DFT results

crystal & space group & theory & result \\
\hline
F6 Ti1 Zr1 & R$\bar{3}$ & r2SCAN+rVV10 & ρ$_{calc}$ 3.16 g/cm3; energy above the convex hull of competing phases 77 meV per atom; cohesive energy 5.74 eV atom⁻¹ \\
Ga1 Nb1 O6 Ra2 & Fm$\bar{3}$m & DD-r2SCANH with spin-orbit coupling & difference between the lowest direct and fundamental band gaps (E$_{dir}$ − E$_{g}$) in DD-r2SCANH 0.11 eV \\
MgNiBr4 & R-3m & r2SCAN+rVV10 & ρ$_{calc}$ 4.49 g/cm3; energy above the convex hull of competing phases 10 meV per atom; cohesive energy 3.30 eV atom⁻¹ \\
Al2 Ge2 Y1 & P$\bar{3}$m1 & r2SCAN meta-GGA & ρ$_{calc}$ 4.63 g/cm3; cohesive energy 4.30 eV atom⁻¹; density of states at the Fermi level 0.29 per eV per atom \\